SrMgSn$_{2}$O$_{6}$ (R3, rhombohedral)
functional: MACE-MPA-0 (machine-learned potential)
lowest zone-center optical phonon frequency (negative if imaginary): 126.4 cm^-1

C28H16S2 (P21/c), at 1.5 GPa
functional: PET-OMAD-S+D3(BJ) (machine-learned potential)
lowest zone-center optical phonon frequency (negative if imaginary): 29.41 cm^-1

Si$_{4}$Ge$_{7}$C$_{5}$ (Pm, monoclinic)
functional: PET-OMat-S (machine-learned potential)
lowest zone-center optical phonon frequency (negative if imaginary): 25.70 cm^-1

Ba$_{2}$LaSbO$_{6}$ (R$\bar{3}$, rhombohedral), -1% biaxial strain in the (0001) plane
functional: GGA-PBEsol
lowest zone-center optical phonon frequency (negative if imaginary): -32.20 cm^-1
orientationally averaged electronic relative permittivity ε$_{r}$,∞: 4.370
polarization-averaged long-wavelength refractive index: 2.090
extraordinary minus ordinary refractive index: -0.022

Hf$_{3}$Fe$_{4}$Al (R$\bar{3}$m, rhombohedral)
functional: GGA-PBEsol
lowest zone-center optical phonon frequency (negative if imaginary): 114.7 cm^-1

Sr$_{3}$Mg$_{2}$Bi$_{4}$ (C2/m, monoclinic)
functional: MACE-MPA-0 (machine-learned potential)
lowest zone-center optical phonon frequency (negative if imaginary): 41.97 cm^-1

PtNiAl$_{2}$ (I$\bar{4}$m2, tetragonal)
functional: LDA
lowest zone-center optical phonon frequency (negative if imaginary): 150.6 cm^-1

Ba$_{6}$NiCu (P$\bar{3}$1c, trigonal)
functional: GGA-PBEsol
lowest zone-center optical phonon frequency (negative if imaginary): 26.42 cm^-1